{"formula": "AlN(10-10) with 1 ML OH atop surface Al and 1 ML H atop surface N (one per site)", "case": "band of the Al-O stretch of OH bonded to Al (mixed with the motion of the slab's own bonds; one mode per cell) at the reacting site after the step O-H* + Hf(NMe2)4 → O-Hf(NMe2)3* + HNMe2, computational cell 0.9 nm² in area", "xc": "rev-vdW-DF2", "remark": "the product may have lower forms", "avg. bond length (stretching bonds) [Å]": 1.751}
{"formula": "adsorbate-free Ta (110) facet", "case": "surface Ta atom (bonded to 2 H and 10 Ta, and to C of the adsorbate; 0.1 Å above the adsorbate-free surface's top heavy atom) beside reacted GaEt3 (split into C2H5Ga (on Ta), C2H5 (on Ta), C2H4 (on Ta) and H (on Ta)), coverage = 0.81/nm2", "xc": "RPBE ΔSCF on r2SCAN+rVV10 geometries", "remark": "its lab check passed, but had no case like this; other products may be lower", "BE(Ta 4f7/2) relative to the Fermi edge with single-line experimental calibration [eV]": 22.11, "XPS chemical shift of Ta 4f7/2 from the substrate component [eV]": 0.54}
{"formula": "a bilayer of α-In2Se3-type In2S3 (fourfold side up) on α-In2Se3-type In2S3 (fourfold side down) sliding from AbBcA BaCcB to AbBcA CbAaC stacking", "case": "at +4% biaxial strain, sites lettered from the bottom, anions in capitals", "xc": "r2SCAN+rVV10", "remark": "this method missed its lab check", "shear DW width (FK model) [nm]": 2.84}
{"formula": "diffusion of the pair of substitutional Cl and a vacancy on Si sites in bulk fluorite NiSi2", "xc": "RPBE", "remark": "not checked against measurements", "migration energy barrier [eV]": 1.55}
{"formula": "HfZrO4", "sg": "Pc", "case": "complex of Y at the Zr position and the H interstitial, polar orthorhombic phase, Hf and Zr in alternate (001) planes, charge +1, spin 1/2, about C1 symmetry, nucleus: O with 2 Hf at 2.10 to 2.15 Å, 1 O at 2.34 Å and 1 Y at 2.40 Å, with the most spin", "xc": "hybrid DFT (HSE06)", "remark": "a lower, rearranged state exists", "site-projected net spin of p character (PAW sphere) [electrons]": 0.509}
{"formula": "amorphous In-Ga-Zn oxide (In:Ga:Zn = 1:1:2)", "case": "O atom (neighbours Zn at 1.97 Å (which has 4 O), Zn at 2.03 Å (4 O), In at 2.08 Å (5 O), In at 2.15 Å (5 O)), defect-free, quenched sample 8", "xc": "DFT (r2SCAN)", "remark": "not checked against measurements; a learned potential made the glass", "ΔEB(O 1s, initial state) with respect to the pristine-film O average [eV]": 0.00}
{"formula": "the reaction Hf(NH3)F4* → Hf(NH2)(HF)F3* on Hf/N-terminated HfN(100)", "xc": "harmonic transition-state theory on r2SCAN+rVV10//rev-vdW-DF2", "remark": "the same calculation in rev-vdW-DF2 missed its lab check on barriers", "200 °C forward rate constant, log10(k/s⁻¹)": -3.9, "300 °C forward rate constant, log10(k/s⁻¹)": -1.1, "400 °C forward rate constant, log10(k/s⁻¹)": 1.0, "lg(k_rev/s⁻¹) at 300 °C": 11.9}
{"formula": "bixbyite In2O3", "sg": "Ia-3", "case": "Ag on In's site, charge +1, spin 1/2, on the In site with 6 O at a mean 2.18 Å, about Ci symmetry, nucleus: In with 6 O at 2.13 to 2.28 Å, 3.37 Å from the atom with the most spin, mean of 2 alike", "xc": "hybrid DFT (HSE06)", "remark": "the isotropic part lacks core polarization", "A_iso(¹¹⁵In) [MHz]": -59.6, "anisotropic ¹¹⁵In hyperfine interaction constant b (A∥ = a + 2b) [MHz]": -0.74}
{"formula": "Ga-Zn-O in the amorphous phase (Ga:Zn at. ratio 1:5)", "case": "O atom (neighbours Ga at 1.98 Å (which has 4 O), Zn at 1.99 Å (4 O), Zn at 2.01 Å (4 O), Zn at 2.01 Å (4 O); 2.51 Å from the defect) at interstitial H (charge -1; as H on metal; nearest metals Zn at 1.7 Å, Ga at 1.8 Å, Zn at 2.2 Å, Zn at 3.0 Å and Zn at 3.1 Å)", "xc": "r2SCAN ΔSCF", "remark": "not checked against measurements; a learned potential made the glass; usually not the lowest form at this charge; without the cell's charged background, about 0.2 eV higher per unit of positive charge", "O 1s XPS binding energy shift vs. the mean over O atoms in the defect-free film [eV]": 0.14}
{"formula": "low-density amorphous InGaZnO4 (5.24 g/cm³)", "case": "O atom (neighbours Zn at 1.92 Å (which has 4 O), Zn at 1.97 Å (4 O), Zn at 2.13 Å (4 O), In at 2.17 Å (6 O)), undefected host, quenched structure no. 5, broadening width 1 eV, energies corrected to reproduce the experimental peak in ZnO", "xc": "LAK with a full core hole on r2SCAN geometries", "remark": "such values missed their lab check; a learned potential made the glass", "onset energy of the oxygen K-edge NEXAFS spectrum at the 0.25 Mb level [eV]": 531.96, "normalized first moment of the O K-edge XAS spectrum over 528–548 eV [eV]": 538.42, "oxygen K-edge absorption peak energy (1st of 2 peaks) [eV]": 534.5, "O K-edge photoabsorption peak location (no. 2 of 2) [eV]": 540.6}
{"formula": "4H-SiC", "sg": "P63mc", "case": "Ga on C's site, 4H polytype, hexagonal (h) C site, neutral, 1 unpaired electron, 1e20 defects/cm³", "xc": "HSE06 (partly with r2SCAN force constants) + T-matrix and Boltzmann transport", "remark": "the same calculation in r2SCAN missed its lab check; leaves out scattering by the defect's spin or reorientation; rough, as its electronic state depends on the k-points", "mean phonon-defect scattering rate τ⁻¹ at 2 THz from the force-constant perturbation VK alone [ns⁻¹]": 3.5, "mean phonon-defect scattering rate τ⁻¹ at 3 THz from the force-constant perturbation VK alone [ns⁻¹]": 30, "mean phonon-defect scattering rate τ⁻¹ at 4 THz from the force-constant perturbation VK alone [ns⁻¹]": 190, "mean phonon-defect scattering rate τ⁻¹ at 6 THz from the force-constant perturbation VK alone [ns⁻¹]": 160, "mean phonon-defect scattering rate τ⁻¹ at 8 THz from the force-constant perturbation VK alone [ns⁻¹]": 240, "mean phonon-defect scattering rate τ⁻¹ at 12 THz from the force-constant perturbation VK alone [ns⁻¹]": 120}
{"formula": "amorphous In-Ga-Zn oxide (In:Ga:Zn = 4:1:1)", "case": "In atom (bonded to 6 O; 3.60 Å from the defect) at an O vacancy (charge +2; the missing O was bonded to 3 In and 1 Ga; nearest metals Ga at 2.3 Å, In at 2.6 Å, In at 2.6 Å, In at 2.6 Å and Zn at 2.7 Å)", "xc": "DFT (r2SCAN)", "remark": "such values missed their lab check, which had only other elements; a learned potential made the glass; the sign means little, as η is near 1", "C_Q(¹¹⁵In) [MHz]": -254, "electric field gradient asymmetry parameter": 1}
{"formula": "the reaction SiH2I2* → SiH2I* + I* on Si-terminated IrSi(011) (axes b < a < c) precovered with 7.6 Si per nm²", "case": "1.57 nm² cell", "xc": "r2SCAN+rVV10//rev-vdW-DF2", "remark": "the same calculation in rev-vdW-DF2 missed its lab check on clean surfaces' barriers; DFT didn't follow the whole path", "forward barrier Ea,fwd, referenced to the adsorbed reactant [eV]": 0.11, "apparent activation barrier, referenced to the gas-phase reactant [eV]": -0.51}
{"formula": "Ru", "sg": "P63/mmc", "case": "Ni_Ru-O_i pair, supercell with 96 lattice sites", "xc": "PBEsol on rescaled r2SCAN geometries", "remark": "not checked against measurements; only an order of magnitude, with no vibrational entropy", "log10 of the equilibrium association constant K = [XY]/([X][Y]) in dilute solution at 100 °C (pair and free-solute concentrations per host atom)": 9.9, "log10 of the equilibrium association constant K = [XY]/([X][Y]) in dilute solution at 400 °C (pair and free-solute concentrations per host atom)": 5.5}
{"formula": "baddeleyite (ZrO2)", "case": "complex of Cl at the O position and Sr at the Zr position, charge -1, on the O site with 3 Zr at 2.05 to 2.16 Å, atom: Cl with 4 Zr at 2.45 to 3.27 Å, 9 O at 2.60 to 3.02 Å and 1 Sr at 2.75 Å, part of the defect", "xc": "DFT (r2SCAN)", "QTAIM atomic charge of Cl in the ground state [e]": -0.71}
{"formula": "ZnO (wurtzite), Cd content 8.33% of cation sites", "case": "film orientation (0001), biaxial strain -1%, one Zn44Cd4O48 SQS, switching path: uniform, via layered hexagonal", "xc": "DFT (r2SCAN)", "remark": "the same calculation in r2SCAN+rVV10 missed its lab check; real films switch at far lower fields", "intrinsic coercive field for forward switching, from the steepest slope of the energy path [MV/cm]": 30.5, "backward intrinsic coercive field (maximum-slope estimate from the switching path) [MV/cm]": 30.5}
{"formula": "hydroxylated monoclinic HfO2(-111), with 2.3 terminal OH and 2.3 bridging OH per nm²", "case": "C atom (bonded to H and C, and to Hf of the surface) of intact adsorbed C2H2, coverage 0.76 per nm²", "xc": "r2SCAN ΔSCF on r2SCAN+rVV10 geometries", "remark": "not checked against measurements; a bond of the surface opens", "C 1s BE shift (ref. C bound to H and C in C2H2 gas) [eV]": -3.70, "initial-state part of the C 1s BE shift, referenced to C bonded to H and C in gaseous C2H2 [eV]": -1.23, "screening part of the C 1s BE shift vs. the C with H and C neighbors in gaseous C2H2 [eV]": -2.47}
{"formula": "GaAs", "case": "complex of C at the As position and an As vacancy defect, M_tot = 0 μ_B at q = +2, M_tot = 1 μ_B at q = +1", "xc": "r2SCAN + one-dimensional multiphonon theory with HSE06 coupling", "remark": "one charge is never the lowest (negative U); such values missed their lab check badly, and real capture can be far faster", "direct non-radiative multiphonon capture cross-section for holes at 300 K, defect initially in charge state +1 [cm²]": 3.5e-17}
{"formula": "OH-terminated α-cristobalite SiO2(101), 4.9 single SiOH/nm²", "case": "reaction O-Co(C5H5)* + HCOOH → O-Co(O2CH)* + CpH (co-reactant's ligand exchange; following O-H* + CoCp2 → O-Co(C5H5)* + CpH; the grafted Co is bonded to one O and one OH of the surface), slab model with a 1.63 nm² lateral cell", "xc": "HSE06-D3(BJ)//r2SCAN+rVV10", "remark": "r2SCAN+rVV10 missed its lab check on barriers; a lower path may exist; a spin crossing wasn't calculated; its electronic state is in doubt; the reference surface isn't in its lowest form", "Ea from the adsorbed state [eV]": 0.43, "transition-state energy relative to the separated reactants [eV]": -0.37, "effective energy barrier including the desorption step (largest climb from any state to any later state) [eV]": 0.43}
{"formula": "amorphous mixed oxide of indium, gallium and zinc in the atomic proportions 2:1:2", "case": "O atom (bonded to 1 In and 2 Ga; 2.78 Å from the defect) at an O vacancy holding one H (charge +1; as H on metal; the missing O was bonded to 2 Ga and 1 Zn; nearest metals Ga at 1.7 Å, Zn at 2.1 Å, Ga at 2.8 Å, Zn at 2.9 Å and In at 3.4 Å)", "xc": "DFT (r2SCAN)", "remark": "such values missed their lab check; a learned potential made the glass; includes a lasting rearrangement of the glass", "¹⁷O quadrupole coupling constant (C_Q) [MHz]": 5.86, "electric field gradient asymmetry parameter": 0.38}
{"formula": "m-Hf0.5Zr0.5O2 (001) slab in vacuum (P21/c, 6 cation layers)", "case": "Hf–Zr plane-alternated film, 2×1 periodicity, bare, 2 Lu_Hf and 1 V_O per cell of area 53 Å², dopants in the surface cation layer on the lower-vacuum-level side of the undoped film", "xc": "r2SCAN+rVV10", "remark": "this method missed its lab check", "E_seg(Lu) vs. slab center, negative means segregation is favored [eV per Lu]": -0.582}
{"formula": "amorphous In-Ga-Zn oxide (In:Ga:Zn = 3:1:1)", "case": "hydroxyl's O at an O vacancy holding two H (charge +2)", "xc": "LAK on r2SCAN geometries", "remark": "such values missed their lab check; a learned potential made the glass; some sites include a lasting rearrangement of the glass", "¹⁷O NMR quadrupolar coupling magnitude abs(C_Q), averaged over 8 sites [MHz]": 5.53, "¹⁷O C_Q magnitude (min of 8 sites) [MHz]": 3.91, "maximum absolute nuclear quadrupole coupling constant C_Q of oxygen-17 among 8 sites [MHz]": 6.36, "1σ width of the distribution of oxygen-17 quadrupolar coupling (C_Q) magnitudes over 8 sites [MHz]": 0.81}
{"formula": "bare Mo(110)", "case": "band of the in-plane vibration of H bonded to three Mo (mixed with the up-and-down vibration of H bonded to three Mo; the 2nd highest in wavenumber of 3 such; one mode per cell) at the reacting site before the step SiH2* → SiH* + H* (earlier: SiH4 dissociates at its bond to H, then the fragment gives H to the face), 1.1 nm² cell", "xc": "rev-vdW-DF2", "remark": "such values missed their lab check in r2SCAN+rVV10", "harmonic normal-mode frequency [cm^-1]": 816}
{"formula": "V_O + H near the Si4O5N2/Si(001) interface", "case": "1.5 Å from interface 1 on the amorphous Si4O5N2 side", "xc": "HISS", "remark": "one site in one model; one charge is only metastable; the passivant doesn't stay bonded at the defect; its rebonding leaves an atom further out short of a bond; the same calculation in HSE06 missed its lab check", "+1/0 CTL with respect to the VBM of Si [eV]": 1.55}
{"formula": "(10-10) LaCl3 surface", "case": "reaction La(OH)3* → La vacancy + La(OH)3(g) at a top La atom (originally bonded to 8 Cl), periodic surface cell, 1.96 nm² in area", "xc": "HSE06-D3(BJ)//r2SCAN+rVV10", "remark": "not checked against measurements", "E_des of the etch product [eV]": 5.63}
{"formula": "Rh in place of one Al atom 2.1 Å below the Al/Co-terminated CoAl(110) surface", "xc": "RPBE on rescaled rev-vdW-DF2 geometries", "remark": "the same calculation in rev-vdW-DF2 missed its lab check on pure metals", "reaction energy ΔE for host + Rh(s) → Rh-substituted host + Al(s) [eV]": 1.86, "E_seg (vs. equivalent site 4.1 Å deep, negative when this site is preferred) [eV]": -0.21}
{"formula": "amorphous mixed oxide of indium, gallium and zinc in the atomic proportions 5:1:6", "case": "O atom (bonded to 1 In, 1 Ga and 2 Zn; 3.40 Å from the defect) at an O vacancy holding two H (charge +2; as one H on metal and a hydroxyl; the missing O was bonded to 4 Zn; nearest metals Zn at 1.9 Å, Zn at 1.9 Å, Zn at 2.0 Å, Zn at 2.0 Å and Ga at 3.6 Å)", "xc": "HSE06 on r2SCAN geometries", "remark": "such values missed their lab check; a learned potential made the glass", "¹⁷O quadrupole coupling constant (C_Q) [MHz]": 2.34}
{"formula": "product complex of the gas-phase ligand exchange V(N(CH3)2)4 + AlCl3 → V(N(CH3)2)3Cl + Al(N(CH3)2)Cl2", "case": "spin doublet", "xc": "ωB97M-V//ωB97X-D3(BJ)", "remark": "not checked against measurements", "ΔH_298 with respect to the isolated reactants [kJ/mol]": -188.4}
{"formula": "cubic Sc2O3", "sg": "Ia-3", "case": "F on O's site next to Zr on Sc's site, in its lowest form at each charge", "xc": "DFT (r2SCAN)", "remark": "the supercell may bias an open shell's anisotropy; not checked against measurements", "lower bound over defect orientations of the formation energy change per unit tensile biaxial strain in the (001) plane, charge +1, Fermi level at VBM [meV/%]": -70, "maximum dE_f/dε over defect orientations for biaxial tensile strain in the (001) plane, q = +1, EF at the VBM [meV/%]": -63, "strain derivative of the defect formation energy for uniaxial stress along [110] (tensile strain positive), charge state +1, EF at the VBM, minimum over defect orientations [meV/%]": -36, "max. dE_f/dε over orientations (uniaxial stress ∥ [110], tensile ε > 0, q = +1, EF = E_VBM) [meV/%]": -13}
{"formula": "Ti on Si's site with added H near the interface of nitrided SiO2 on the polar faces of 4H-SiC", "case": "d = 3.1 Å into 4H-SiC, interface 1, 4H-SiC (0001) (Si face)/nitrided SiO2", "xc": "hybrid DFT (HSE06)", "remark": "one site in one model; a metastable level; its depth differs with its charge; not checked against measurements", "+1/0 trap level above the valence band edge of 4H-SiC [eV]": 1.61, "0/-1 trap level above the valence band edge of 4H-SiC [eV]": 1.30}
{"formula": "corundum-type Ga2O3", "case": "Rh at the Ga position", "xc": "r2SCAN with HSE06 band edges", "remark": "such peaks were too low in GaN", "free-to-bound emission peak (radiative electron capture, initial q = +1) [eV]": 1.98}
{"formula": "zinc-blende BP", "case": "Ir at the B position", "xc": "r2SCAN with HSE06 band edges", "remark": "a charge may not be stable", "minimum stable charge q_min [e]": -1}